Compound; Symmetry; System; Method; Remark; Work function [eV]
INU; -; neutral point defect Vac_U in a sheet, 24-atom supercell; r²SCAN; doubtful; 4.87
Hf4N4V (100); I4/m, No. 87; slab thickness = 6.9 Å; HSE06; -; 2.32
GaSb2Ti5 (101); I4/mcm, No. 140; slab thickness = 9.2 Å; PBEsol; -; 3.88
MgN4Zr3 (100); I4/mmm, No. 139; slab thickness = 4.5 Å; HSE06; -; 1.80
AgF12P2; -; point defect As_P in a sheet, 1 in every 6 substituted; PBEsol; -; 9.34
Ni2PtRh (100); I-4m2, No. 119; slab thickness = 3.6 Å; PBEsol; -; 5.29
Ge2Si3C5; Imm2; sheet, 1 layer; rVV10; doubtful; 4.34
Cr7V (100); I4/mmm, No. 139; slab thickness = 4.0 Å; LDA; -; 4.53